Calculated properties

Calculations on ordered Cd0.5Zn0.5S (Cm, no. 8) with PBEsol+D3 yield a calculated bandgap energy of 1.51 eV.

With r²SCAN+D3(BJ), we obtain for Va_{V}^× in calcium vanadium oxide Ca2VO3 (Immm, no. 71) (supercell of 36 atoms) a total spin magnetic moment of the cell of 1 Bohr magnetons and a highest spin magnetic moment among all atomic sites of 2.344 Bohr magnetons.

Calculations on L12 PtCu3 with r²SCAN-L yield a DOS near E_F (about ±0.4 eV) of 0.496 states/eV per atom.

Calculations on Zr2TiPt2NiGe3 (Imm2, no. 44) with r²SCAN+rVV10 yield an effective mass of electrons of 0.98 m0.

With DFT (PBEsol), we obtain for Mo_{Nb} (site 2 of 2) in Ta2Nb3CN4 (P-6m2, no. 187) (1/12 substitution) a substitution energy E_sub of 1.14 eV.

Calculations on Cd_{Zn} (next to 4 Hf, 4 Y and 3 Zn) in Y2Hf3Zn2 intermetallic (R3m, no. 160) (1/8 substitution) with optB88-vdW (remark: doubtful: it includes the strain energy of another functional's geometry) yield a substitution energy E_sub of 0.43 eV.

Calculations on BaVSnF6 (P1) with hybrid DFT (HSE06) yield a calculated max. energy gap near E_F of 2.552 eV, a calculated HOMO-LUMO energy gap ΔE_HL of 2.552 eV and a highest spin magnetic moment among all atomic sites of 2.671 Bohr magnetons.

Calculations on As_{Se} (next to 3 Cd and 1 Mg) in ordered Mg0.125Cd0.75Zn0.125Se (I-4m2, no. 119) (1/16 substitution) with r²SCAN+rVV10 (remark: doubtful) yield a total spin magnetic moment of the cell of 1 Bohr magnetons and a highest spin magnetic moment among all atomic sites of 0.344 Bohr magnetons.

With hybrid DFT (HSE06), we obtain for Cs2MoOBr5(100) (I4mm, no. 107) (t_film = 11.2 Å) a valence band maximum below the vacuum level of 6.68 eV.

With hybrid DFT (HSE06), we obtain for Cr3W4CN6 (P3m1, no. 156) (remark: doubtful: it includes the strain energy of another functional's geometry) a formation energy per atom of 0.05 eV atom⁻¹.

Calculations on Ni_{Pt} in TaPtCuZn intermetallic (F-43m, no. 216) (1/8 substitution) with DFT (PBEsol) yield a DOS near E_F (about ±0.4 eV) of 0.400 states/eV per atom.

With DFT (PBEsol), we obtain for Cl_{Se} (next to 3 Cu and 3 Hf) in copper hafnium selenide Cu2HfSe3 (P-1, no. 2) (1/12 substitution) a substitution energy E_sub of 0.78 eV.

With hybrid DFT (HSE06), we obtain for the (110) face of calcium gallium silicide Ca2GaSi (Amm2, no. 38) (t_film = 8.9 Å) a work function Φ of 3.33 eV.

Calculations on Y_{Zr} in zirconium indium antimonide ZrInSb2 (Amm2, no. 38) (1/6 substitution) with MS-PBEl yield a DOS near E_F (about ±0.4 eV) of 0.388 states/eV per atom.

Calculations on Ir_{Sc}^× in Sc2ZrIr9 intermetallic (P4/mmm, no. 123) (supercell of 24 atoms) with hybrid DFT (HSE06) yield a DOS near E_F (about ±0.4 eV) of 0.517 states/eV per atom.

Calculations on the yttrium molybdenum carbide Y3MoC3 (Cmcm, no. 63) with DFT (r2SCAN) yield a DOS near E_F (about ±0.4 eV) of 0.409 states/eV per atom.

With hybrid DFT (HSE06), we obtain for CdGaSbS (R3m) a calculated max. energy gap near E_F of 0.875 eV and a calculated HOMO-LUMO energy gap ΔE_HL of 0.875 eV.

With optB88-vdW, we obtain for the (100) face of BaGaAl intermetallic (P4/nmm, no. 129) (t_film = 6.7 Å) (remark: doubtful: it includes the strain energy of another functional's geometry) a surface energy γ of 0.74 J m⁻².

With hybrid DFT (HSE06), we obtain for Ge substituting for Al (next to 4 P) in Al6P5As (C222) (8.33% Ge) a calculated max. energy gap near E_F of 1.792 eV and a calculated HOMO-LUMO energy gap ΔE_HL of 0.000 eV.

With DFT (r2SCAN), we obtain for Sn substituting for B in CuBS2 (I-42d) (1 in 8) a total spin magnetic moment of the cell of 1 Bohr magnetons and a highest spin magnetic moment among all atomic sites of 0.191 Bohr magnetons.

Experimentally, bulk Cu2CdGeSe4 (α, stannite type, I-42m) has a band gap of 1.2 eV. With DFT (r2SCAN), we obtain for the (100) surface of stannite Cu2CdGeSe4 (I-42m) (8.6 Å film) a calculated E_g (direct) of 0.846 eV.

With EAM (force field), we obtain for CuAl11 intermetallic (C2/m, no. 12) a bulk modulus B_0 of 80 GPa.

Calculations on Va_{F}^× in Rb2PdF2Cl2 (Pmm2, no. 25) (28-atom simulation cell, with respect to the elemental phases) with optPBE-vdW (remark: doubtful: it includes the strain energy of another functional's geometry) yield a formation energy E_f of 4.12 eV.

Calculations on the (110) surface of HfZrBi (I4mm) (10.6 Å film) with optB86b-vdW yield a DOS near E_F (about ±0.2 eV) of 1.195 states/eV per atom.

With hybrid DFT (HSE06), we obtain for the (010) face of MgNiIn intermetallic (Pnma, no. 62) (t_film = 6.4 Å) a work function Φ of 3.84 eV.

Calculations on Cd_{In} (site 1 of 2) in potassium indium chloride KInCl3 (R3, no. 146) (1/8 substitution) with DFT (r2SCAN) (remark: doubtful) yield a substitution energy E_sub of 0.88 eV.

Calculations on N_{O} in RaSrNiWO6 (F-43m, no. 216) (1/24 substitution) with DFT (PBEsol) (remark: not the ground state) yield a substitution energy E_sub of 4.09 eV.

Calculations on InAl2As2Sb (I-4m2, no. 119) with DFT (r2SCAN) yield an effective mass of electrons of 0.11 m0.

With WC+SOC, we obtain for the (11-20) face of hafnium telluride HfTe (P-6m2, no. 187) (t_film = 5.5 Å) a work function Φ of 3.82 eV.

With SOGGA, we obtain for InGa4As2Sb3 (Cm) a calculated HOMO-LUMO energy gap ΔE_HL of 0.054 eV.

With r²SCAN+rVV10, we obtain for a neutral Se-on-W antisite (site 3 of 3) in W2SeTe3 (P-6m2) (48-atom cell) a mean outward displacement of first-shell atoms from the defect site of 0.310 Å and a maximum host-atom displacement Δr_max of 0.538 Å.

Calculations on Va_{As}^× in La6Sb3As2Te (C2/m, no. 12) (36-atom simulation cell, with respect to the elemental phases) with DFT (PBEsol) yield a formation energy E_f of 3.71 eV.